DFT results

HSE06 run on AlGa2BNP3 in Pm (remark: doubtful: it includes the strain energy of another functional's geometry) finished: alloy formation enthalpy from the Amm2 parent compounds Ga3BNP3 and Al3BNP3 = 9.910 meV atom⁻¹